Simulation summary

[r²SCAN] Ca6Ag2N [P21/c]: plasma frequency = 2.51 eV, rms Fermi velocity = 3.92 ×10⁵ m/s, resistivity times mean free path = 33.3 ×10⁻¹⁶ Ω m², lowest plasma frequency = 2.35 eV, highest plasma frequency = 2.59 eV, resistivity times mean free path along best axis = 31.2 ×10⁻¹⁶ Ω m²
[r²SCAN] Ti-Ni-Ag compound TiNiAg [I4mm]: plasma frequency = 3.71 eV, rms Fermi velocity = 4.44 ×10⁵ m/s, resistivity times mean free path = 16.7 ×10⁻¹⁶ Ω m², lowest plasma frequency = 2.50 eV, highest plasma frequency = 4.18 eV, resistivity times mean free path along best axis = 13.7 ×10⁻¹⁶ Ω m²